DFT results

Pb3ZrTiRuO9 (space group Amm2) | MACE-MPA-0 (machine-learned potential) | enthalpy of formation -2.03 eV atom⁻¹